{"formula": "O vacancy with added Cl near the interface of orthorhombic Hf0.5Zr0.5O2(100) on amorphous SiO2", "case": "within orthorhombic-phase Hf0.5Zr0.5O2 at a distance of 0.3 Å from interface 1", "xc": "HISS", "remark": "one site in one model; shallow levels aren't counted; includes a wider rearrangement of the stack", "most stable charge state for EF at the valence band maximum of orthorhombic Hf0.5Zr0.5O2 [e]": 3, "preferred charge state with EF at the bottom of the conduction band of orthorhombic Hf0.5Zr0.5O2 [e]": -1}